Calculated properties

Compound  Case  Method  Remark  Result
Co(CO)3(NO) on the bare cobalt (0001) surface  molecular adsorption, coverage 1.19 nm⁻²  r2SCAN+rVV10  this method missed its lab check  adsorption energy, negative when adsorption is favourable -2.69 eV
Ni3Sn-type lanthanum trialuminide  crystal structure from r2SCAN  r2SCAN with spin–orbit coupling  -  ballistic conductance per unit area across the (0001) plane 0.466 ×10¹⁵ S/m²; ballistic conductance per unit area across the (10-10) plane 0.223 ×10¹⁵ S/m²; ballistic conductance per unit area across the (11-20) plane 0.225 ×10¹⁵ S/m²; ballistic conductance per unit area across the (10-11) plane 0.394 ×10¹⁵ S/m²